| formula | space group | case | method | remark | result |
|---|---|---|---|---|---|
| Sn2Si3 | I-4m2, no. 119 | neutral Si vacancy (V(Si)) (site 3 of 3), supercell size: 30 atoms, chemical potential limit: Si-rich | PET-OMat-S (machine-learned potential) | - | formation enthalpy 1.41 eV |
| MgZrSb | I4/mmm, no. 139 | - | DFT-PBEsol | - | density of states N(E) averaged over approximately EF ± 0.2 eV 0.436 states/eV per atom; GH 34.35 GPa; isotropic Young's modulus in the Voigt–Reuss–Hill (VRH) scheme 89.10 GPa; elastic constant C11 104.4 GPa; elastic constant C12 59.41 GPa; elastic constant C13 45.57 GPa |
| NaMg2InSe4 | Ama2 | - | DFT-r2SCAN | - | 50th-percentile optical transition energy 6.127 eV |
| WCrMn4 | F-43m, no. 216 | Mo substitutional on W (Mo(W)), on 1 of 4 sublattice sites | TM | - | density of states N(E) averaged over approximately EF ± 0.4 eV 1.344 states/eV per atom |
| Sc3RuRh2Ga3 | P-62m, no. 189 | (10-10) slab, 18.9 Å thick layer | BEEF-vdW | - | density of states N(E) averaged over approximately EF ± 0.2 eV 0.661 states/eV per atom |
| TiCu5 | F-43m, no. 216 | - | DFT-PBEsol | - | density of states N(E) averaged over approximately EF ± 0.4 eV 0.591 states/eV per atom |
| Ba2ThAg2Se5 | C2/m | La substituting for Ba, 1 in 6 | rev-vdW-DF2 | doubtful | total magnetic moment per cell 0.498 μB; maximum local spin moment 0.076 μB |
| Zn13Al2 | R-3m, no. 166 | neutral interstitial H atom (H(i)), 30 atoms/cell | DFT (LDA) | - | density of states N(E) averaged over approximately EF ± 0.4 eV 0.269 states/eV per atom |
| In4TeSe2S | Pm, no. 6 | Sn substitutional on In (Sn(In)) (site 4 of 8), on 1 of 16 sublattice sites | DD-RSH-CAM | doubtful | total magnetic moment per cell 0.500 μB; maximum local spin moment 0.081 μB |
| Sc2In2TeSe3 | R3m | - | MACE-MPA-0 (machine-learned potential) | - | Debye characteristic temperature from elastic data 198.8 K |
| Fe2Co4Pd3Pt3 | Cm, no. 8 | - | DFT-PBEsol | - | net spin moment 1.22 Bohr magnetons per atom |
| Ir4CuGa3 | I4/mmm, no. 139 | (1 0 0) slab, 6.4 Å thick layer | DFT-HSE06 | - | density of states N(E) averaged over approximately EF ± 0.2 eV 0.325 states/eV per atom |